{"compound": "C₂CrTaV", "space_group": "R3m", "system": "(11-20)-oriented surface, slab thickness = 5.9 Å", "method": "PBEsol", "net magnetization [μB per atom]": 0.18}
{"compound": "IrSb₂Sc₆", "space_group": "P31m", "system": "neutral antimony-on-scandium antisite (11-fold site), 27-atom supercell, referenced to the pure elements", "method": "r2SCAN+SOC", "remark": "doubtful: it includes the strain energy of another functional's geometry", "defect formation energy [eV]": 0.72}
{"compound": "ScFe6Ge4", "space_group": "R-3m", "system": "(0001) surface, 6.5 Å film", "method": "PBEsol", "remark": "not the ground state", "E_surf [J m-2]": 1.81}
{"compound": "FMg₂N", "space_group": "I4₁/amd", "system": "(001)-oriented surface, slab thickness = 5.0 Å", "method": "PET-OMAD-S (machine-learned potential)", "E_surf [J m-2]": 0.91}
{"compound": "K4ThO4", "space_group": "C2/m", "method": "PBEsol", "polycrystalline shear modulus in the Voigt-Reuss-Hill approximation [GPa]": 17.16, "isotropic Young's modulus in the Voigt–Reuss–Hill (VRH) scheme [GPa]": 43.47, "Poisson's ratio (Voigt–Reuss–Hill average)": 0.266, "vL (polycrystal) [km s⁻¹]": 3.648, "transverse sound velocity vt of the polycrystalline aggregate [km s⁻¹]": 2.059}
{"compound": "Mg₃S₅SeZn₃", "space_group": "Cm", "system": "neutral sulfur vacancy defect (site 2 of 3), 36-atom host supercell", "method": "HISS", "theoretical largest spacing between adjacent energy levels near the Fermi level [eV]": 3.301, "theoretical energy gap between occupied and unoccupied states [eV]": 3.301}
{"compound": "Hf₂N₄NbV", "space_group": "Cm", "system": "(010)-oriented surface, slab thickness = 7.8 Å", "method": "PBEsol", "theoretical band gap Eg [eV]": 0.00}
{"compound": "Al₃Ni₂Pd", "space_group": "P4/mmm", "method": "HSE03", "density of states within about 0.2 eV of the Fermi energy [states/eV per atom]": 0.303}
{"compound": "chalcopyrite AgInSe₂", "system": "cobalt dopant on an indium site, site fraction 1/8", "method": "PBEsol", "energy of substitution [eV]": 1.79}
{"compound": "Ca₂Cu", "space_group": "Pnma", "method": "BEEF-vdW", "density of states within about 0.4 eV of the Fermi energy [states/eV per atom]": 0.798}
{"compound": "SrIn5", "space_group": "Cmmm", "system": "(100) surface, 4.7 Å film", "method": "WC", "work function Φ [eV]": 3.29}
{"compound": "Ti6Al2O", "space_group": "Fm-3m", "system": "Mo substituting for Ti, 1 in 24", "method": "LDA", "remark": "doubtful: it includes the strain energy of another functional's geometry", "energy of substitution [eV]": 0.63}
{"compound": "Hf₂NbSi₈Ti", "space_group": "Pm", "system": "tantalum dopant on a hafnium site (site 1 of 2), site fraction 1/4", "method": "r2SCAN", "density of states within about 0.4 eV of the Fermi energy [states/eV per atom]": 0.357}
{"compound": "Ba2RuInO6", "space_group": "Fm-3m", "system": "P substituting for O, 1 in 18", "method": "r2SCAN", "remark": "not the ground state", "total magnetic moment per cell [μ_B]": 8, "largest single-site spin moment (m_max) [μ_B]": 1.734}
{"compound": "GaRu₃Ti₂", "space_group": "P4/mmm", "system": "(110)-oriented surface, slab thickness = 8.6 Å", "method": "PET-OMat-S (machine-learned potential)", "E_surf [J m-2]": 2.25}
{"compound": "GeSi₅Ti₃", "space_group": "C2", "method": "PBEsol", "heat of formation [eV/atom]": -0.62}
{"compound": "GdB2", "space_group": "P6/mmm", "system": "(11-20) surface, 8.2 Å film", "method": "LDA", "work function Φ [eV]": 3.00}
{"compound": "Co₇Hf₃Ni₂", "space_group": "C2/m", "method": "r2SCAN", "cell length a [angstrom]": 8.169, "cell length b [angstrom]": 4.717, "lattice parameter c [angstrom]": 8.575}
{"compound": "AlCa₂Sn₃Zn₄", "space_group": "C222", "method": "MACE-MPA-0 (machine-learned potential)", "polycrystalline shear modulus in the Voigt-Reuss-Hill approximation [GPa]": 20.59, "isotropic Young's modulus in the Voigt–Reuss–Hill (VRH) scheme [GPa]": 53.87, "Γ-point frequency of the computational cell's topmost phonon branch [1/cm]": 229.0, "energy relative to the composition-weighted average of CaZn₂Al₂ and CaZn₂Sn₂ in their I4/mmm forms [meV per atom]": 1.774, "Poisson's ratio (Voigt–Reuss–Hill average)": 0.308, "vL (polycrystal) [km s⁻¹]": 3.739}
{"compound": "ordered Mg₀.₅Hg₀.₅S", "space_group": "Cm", "system": "copper dopant on a magnesium site (site 2 of 2), site fraction 1/8", "method": "r2SCAN+D3(BJ)-ATM", "remark": "doubtful: it includes the strain energy of another functional's geometry", "energy of substitution [eV]": 3.39}
{"compound": "Mg₈SrZn₄", "space_group": "C2/m", "system": "neutral zinc vacancy defect, 26-atom supercell, referenced to the pure elements", "method": "PET-OMat-S (machine-learned potential)", "defect formation energy [eV]": 0.89}
{"compound": "AsOYZn", "space_group": "R-3m", "system": "neutral oxygen self-interstitial, 32-atom supercell, referenced to the pure elements", "method": "LDA", "remark": "doubtful: it includes the strain energy of another functional's geometry", "defect formation energy [eV]": -2.96}
{"compound": "Al₄Pd₁₁Pt", "space_group": "Amm2", "method": "PBEsol", "reflectivity at 589 nm [%]": 62.89, "index of refraction n for 589 nm light": 3.399, "extinction coefficient k at 589 nm": 4.158, "index of refraction n for 193 nm light": 1.500, "extinction coefficient k at 193 nm": 1.511}
{"compound": "LaY2In", "space_group": "I-4m2", "method": "MACE-MPA-0 (machine-learned potential)", "remark": "without LO-TO splitting", "highest-frequency Γ mode without LO–TO splitting [1/cm]": 136}
{"compound": "Au₄RhY₅", "space_group": "P4/mmm", "system": "(101)-oriented surface, slab thickness = 10.3 Å", "method": "SOGGA", "remark": "doubtful: it includes the strain energy of another functional's geometry", "E_surf [J m-2]": 1.44}
{"compound": "W2S3Te", "space_group": "C2/m", "system": "sheet, 2 layers", "method": "rVV10", "ionization energy [eV]": 4.41}
{"compound": "InGa4NAs4", "space_group": "Cm", "system": "(010) surface, 5.9 Å film", "method": "r2SCAN", "theoretical minimum direct band gap [eV]": 1.104}
{"compound": "CaIn₆Y", "space_group": "P4/mmm", "system": "lanthanum dopant on an yttrium site, site fraction 1/4", "method": "HISS", "density of states within about 0.4 eV of the Fermi energy [states/eV per atom]": 0.391}
{"compound": "Ag₂CaGe₂", "space_group": "I4/mmm", "system": "(100)-oriented surface, slab thickness = 6.4 Å", "method": "PBEsol", "remark": "doubtful", "density of states within about 0.2 eV of the Fermi energy [states/eV per atom]": 0.392}
{"compound": "CMgScY₂", "space_group": "P4/mmm", "system": "neutral magnesium-on-yttrium antisite, 40-atom host supercell", "method": "r2SCAN", "density of states within about 0.4 eV of the Fermi energy [states/eV per atom]": 0.810}
{"compound": "Ca₂FN", "space_group": "Fd-3m", "system": "(001)-oriented surface, slab thickness = 4.9 Å", "method": "r2SCAN", "electron affinity χ [eV]": 1.47}
{"compound": "Bi₃Ca₅O₁₂", "space_group": "P-62m", "system": "neutral oxygen vacancy defect (5-fold site), 40-atom supercell, referenced to the pure elements", "method": "r2SCAN", "defect formation energy [eV]": 1.92}